{"formula": "Hf2PdCu2", "sg": "P4/mbm", "case": "Ni substituting for Pd, 1 in 6", "xc": "r²SCAN+rVV10", "electronic DOS in a window of about ±0.4 eV centered on the Fermi energy [states/eV per atom]": 0.707}
{"formula": "Ca3Hg2As4", "sg": "C2/m", "xc": "DFT-PBEsol", "electronic DOS in a window of about ±0.4 eV centered on the Fermi energy [states/eV per atom]": 0.148}
{"formula": "Pt3Al", "sg": "I4/mcm", "case": "substitutional palladium on the aluminum site, 1 out of 8", "xc": "HSE12s", "electronic DOS in a window of about ±0.4 eV centered on the Fermi energy [states/eV per atom]": 0.584}
{"formula": "MgLa3In12", "sg": "P4/mmm", "case": "substitutional hafnium on the lanthanum site (site 1 of 2), 1 out of 6", "xc": "hybrid DFT (HSE06)", "electronic DOS in a window of about ±0.4 eV centered on the Fermi energy [states/eV per atom]": 0.392}